DFT results

Fe2CaO4 (space group Cmcm) | DFT-PBEsol | volume: 10 Å^3/atom
Sn2InCuAg4 (space group Pm), ε_biax = -3% in the (010) plane | DFT-r2SCAN (remark: doubtful) | strain-induced change in total energy: 9.819 meV per atom
ordered In0.5Ga0.5P0.5Sb0.5 (space group Pmm2) | DFT-PBE | lowest Γ-point phonon frequency excluding acoustic modes (imaginary reported as negative): 37.76 1/cm
ordered Ge1.5Si1.5N4 (space group Pm), shear strain of +3% between the [100] and [010] directions | PBE0@PBE | theoretical electronic band gap: 5.5 eV
Zr2LaNaO6 (space group Imm2), shear strain of +1.8% between the [010] and [001] directions | DFT-PBE | nearest-neighbor distance averaged over all atoms: 2.158 Å | minimum distance from La to its nearest neighbors: 2.366 Å | first-shell La bond distance (max.): 2.469 Å
Li2S (space group Fm-3m), at 4 GPa | GLLB-SC | theoretical electronic band gap: 5.8 eV
Ru6NbAl (space group P4/mmm), ε_biax = +2.4% in the (001) plane | PET-OMat-S (machine-learned potential) | strain-induced change in total energy: 10.29 meV per atom | mean in-plane stress (negative in compression): 4.765 GPa
LuScTa2O8 (space group P2) | DFT-PBE | volume: 12 Å^3/atom
Hg2Pt2O7 (space group Fd-3m) | DFT-PBEsol (remark: doubtful: the average over energy may be far from the value at the Fermi level itself, and can even change the other way) | density of states within about 0.4 eV of the Fermi energy: 0.493 states/eV per atom
ordered In0.4Ga0.4Al0.2P (space group R3m), (0001) in-plane biaxial strain of -3.6%, no out-of-plane cell relaxation | GFN1-xTB (tight binding) | strain-induced change in total energy: 34.00 meV per atom | mean in-plane stress (negative in compression): -6.972 GPa
Fe3GaO6 (space group R3), at the lattice parameters of InFe3O6 | r2SCAN+rVV10 | theoretical electronic band gap: 1.5 eV
SnAlMn6C2 (space group P4/mmm) | LDA (VWN) | density of states within about 0.2 eV of the Fermi energy: 0.774 states/eV per atom | spin polarization near E_F: -39.46 % | largest single-site spin moment (m_max): 1.089 Bohr magnetons